DFT results

calcium scandium oxide (space group Cmcm) / r²SCAN (remark: doubtful) / orientationally averaged effective hole mass (harmonic average): 1.319 mₑ
MnIr$_5$, (010)-cut slab, thickness ≈ 11 Å, Pt substituted for the outermost Ir / r²SCAN / near-Fermi-level density of states (DOS, window half-width ≈ 0.2 eV): 0.770 states/eV per atom / spin polarization near E$_F$: 20.37 % / largest local magnetic moment (spin contribution): 3.785 Bohr magnetons
NaPdO$_6$I (space group P312), (11$\bar{2}$0) facet, 7.7 Å thick film / GGA-PBEsol / surface energy: 1.42 J/m²
KVCl$_6$ (space group F$\bar{4}$3m), neutral missing Cl atom, relative to the pure elements, supercell of 32 atoms / MACE-MPA-0+D3(BJ) (machine-learned potential) / ΔE$_f$: 0.68 eV
TaRhSi (space group Pnma), (001) facet, 10.9 Å thick film / r²SCAN / near-Fermi-level density of states (DOS, window half-width ≈ 0.2 eV): 0.571 states/eV per atom
SnGe$_5$ (space group P2$_1$/m), (010) facet, 8.2 Å layer with hydrogen surface passivation / MS0 / calculated electronic band gap: 1.19 eV
orthorhombic PtSi (space group Pnma) / MS0 / near-Fermi-level density of states (DOS, window half-width ≈ 0.4 eV): 0.236 states/eV per atom
Pt2Ni5Ga2 (space group C2/m), (001) surface, 11.0 Å film / OFR2 / near-Fermi-level density of states (DOS, window half-width ≈ 0.2 eV): 1.415 states/eV per atom